Calculated properties

tetragonal In4N2PAs (space group I-42m, No. 121) by HISS (remark: without LO-TO splitting) → highest Γ-point phonon frequency 503 cm⁻¹
tetragonal TiPt4Al3 (space group I4/mmm, No. 139), using the TiRu4Al3 cell parameters by r2SCAN meta-GGA (remark: without LO-TO splitting) → highest Γ-point phonon frequency 384 cm⁻¹
tetragonal Be2ZnHgS4 (space group P-42m, No. 111), +1% (001) biaxial strain by PET-OMAD-S (machine-learned potential) (remark: without LO-TO splitting) → highest Γ-point phonon frequency 533 cm⁻¹
rock-salt magnesium selenide, [110], [001] shear strain component = +3.6% by r2SCAN meta-GGA (remark: without LO-TO splitting) → highest Γ-point phonon frequency 184 cm⁻¹
Ag2Al (space group Cmmm) by r2SCAN meta-GGA (remark: without LO-TO splitting) → highest Γ-point phonon frequency 242 cm⁻¹
cubic ScNbRh4 (space group F-43m, No. 216) by r2SCAN meta-GGA (remark: without LO-TO splitting) → highest Γ-point phonon frequency 327 cm⁻¹
orthorhombic Nb2PdSi2 (space group Immm, No. 71), under uniaxial strain of +0.75% in the [100] direction by HSE06 hybrid DFT (remark: without LO-TO splitting) → highest Γ-point phonon frequency 493 cm⁻¹
Ga4P3As (space group Amm2) by DFT (PBEsol) (remark: without LO-TO splitting) → highest Γ-point phonon frequency 356 cm⁻¹
NaCuC2 (space group P4/mmm) by HISS+SOC (remark: without LO-TO splitting) → highest Γ-point phonon frequency 2109 cm⁻¹
LuY4 (space group I4/m) by DFT (PBEsol) (remark: without LO-TO splitting) → highest Γ-point phonon frequency 135 cm⁻¹
WPd2 (space group Immm) by DFT-LDA (remark: without LO-TO splitting) → highest Γ-point phonon frequency 233 cm⁻¹
alpha-strontium metasilicate (space group C2/c, No. 15), -1.6% (100) biaxial strain by DFT (PBEsol) (remark: without LO-TO splitting) → highest Γ-point phonon frequency 1136 cm⁻¹